Simulation summary

Crystal & Space group & Theory & Result & measured \\
\hline
LiMgPd & Pnma & PBE & ρ 4.68 g/cm3; energy above the lowest-energy combination of other phases 10 meV/atom; cohesive energy Ec 2.76 eV atom⁻¹; Fermi-level density of states 0.37 per eV per atom & - \\
calcium carbonate (CaCO3) & #11 & r2SCAN & E_f -2.42 eV atom⁻¹ & CaCO3 (calcite, R-3c): formation enthalpy -1206.9 kJ/mol, or -2.5018 eV/atom (298 K) \\
YCuSe2 & #156 & r²SCAN+rVV10 & magnetic moment 0.00 μ_B/atom & - \\
Gd3Rh2B2N3 & #139 & LDA & inverse absorption coefficient α⁻¹ at 30.4 nm from time-dependent density functional theory 14.0 nm; inverse absorption coefficient α⁻¹ at 58.4 nm from time-dependent density functional theory 9.3 nm; TDDFT reflectance at 30.4 nm 2.23 %; TDDFT reflectance at 58.4 nm 6.5 % & - \\
CuHg2SbF6 & P-31m & r²SCAN+rVV10 & ρ 7.97 g/cm3; energy above the lowest-energy combination of other phases 78 meV/atom; cohesive energy Ec 3.14 eV atom⁻¹; Fermi-level density of states 0.08 per eV per atom & - \\
NbReO6 & #5 & r²SCAN+rVV10 & ρ 4.34 g/cm3; cohesive energy Ec 6.10 eV atom⁻¹ & - \\
LuI3 & P63/mmc & r²SCAN+D4 & conduction-band density of states effective mass 1.07 m_0; smallest splitting between the lowest and next conduction bands near the conduction band minimum 0.12 eV; effective electron mass mn* in the direction of lowest mass 0.28 m_0; m*e along the heaviest axis 2.48 m_0; energy separation to the next conduction band at the CBM 0.27 eV; density of states effective mass of holes mdh 2.51 m_0 & - \\
TiCo2Zn & #225 & r2SCAN & mean atomic volume 12.2 Å³ per atom & - \\
Al4Sb2O9 & R-3 & HSE06 & computed band gap Eg 4.28 eV & - \\
RbCaIrH6 & P3m1 & r2SCAN & magnetic moment 0.00 μ_B/atom & - \\
TaRh3H & Pm-3m & r2SCAN & magnetic moment 0.00 μ_B/atom & - \\
CaSnP2 & I-42d & r2SCAN & computed band gap Eg 1.63 eV & - \\